| compound | case | method | remark | nearest Ru neighbor distance of the C solute [Å] | nearest Al neighbor distance of the C solute [Å] | net Bader charge of the C solute [e] | site volume of the C solute from Voronoi tessellation [Å³] |
|---|---|---|---|---|---|---|---|
| C interstitial at the coincidence-site-lattice interface between RuAl(110) and O-terminated α-SiO2(0001) (quartz) | lowest-energy site, one solute atom per 1.26 nm², 10:6 surface unit cell match, twist angle 0°, SiO2 strain 1.1% and -1% | r2SCAN meta-GGA | an idealized interface, with no sites tried inside the SiO2; the partner has distorted; may not be fully relaxed; the host has moments that may be an artifact; the interface was relaxed in a higher electronic state | 1.93 | 2.05 | -1.44 | 14.1 |